formula  symmetry  functional  effective mass of electrons [m_0]
Al2 S1 Se1 Te1  Cc, No. 9  GGA-PBEsol  0.35
Cd1 Ge1 K2 Se4  I-4, No. 82  GGA-PBEsol  0.26